Simulation summary

formula  method  remark  thermochemical onset at 0 K [eV]
the gas-phase ion-pair formation e⁻ + MoOCl(NMe2) → MoOCl⁻ + NMe2⁺ + e⁻  ωB97M-V//ωB97X-D3(BJ)  not checked against measurements; a ground state's spin is unsure; the ion is taken intact, though it has a lower isomer  10.60